Computed values

Calculations on holes in Pd2OF2 (I41/amd) with HSE06+SOC (remark: The holes are so heavy that they may hop rather than move in bands, which the calculation assumes) yield a Seebeck coefficient S at T = 900 K and doping concentration 1e+18 cm⁻³ of 886 uV/K, a Seebeck coefficient S at T = 900 K and doping concentration 1e+19 cm⁻³ of 687 uV/K, a Seebeck coefficient S at T = 900 K and doping concentration 1e+20 cm⁻³ of 489 uV/K and a Seebeck coefficient S at T = 900 K and doping concentration 1e+21 cm⁻³ of 290 uV/K.

Calculations on NaIr(SO4)2 (No. 12) with r2SCAN yield a magnitude of e²qQ/h at the Ir site of 96.6 MHz and a highest Ir NQR frequency of 49.9 MHz.

With r²SCAN with HSE06 band edges, we obtain for Ba on Rb's site in Rb2Na3ReO6 (C2/m) (remark: further charges may be stable) a lower limit on the Huang–Rhys factor for hole capture by a center of charge 0 of 11.5.

Calculations on BaF3 (No. 11) with r²SCAN shifted to the HSE06 gap yield an Abbe number of 12.